Sn-doped polar HfO₂ with a 3-fold coordinated vacancy next to two Sn atoms at Δμ(O) = −4.5 eV / VASP (PBEsol, Makov-Payne) / trap depth of the first electron: 2.64 eV / photoionization energy of the first trapped electron: 3.83 eV / E_bind: 0.423 eV
Y₂O₃ with a vacant four-coordinated site next to niobium and strontium under Δμ(O) = −2 eV conditions / VASP (PBEsol, Makov-Payne) / trap depth of the first electron: 2.21 eV / E_rel (first electron): 1.07 eV / correlation energy U of the defect center: 0.504 eV / E_bind: 0.410 eV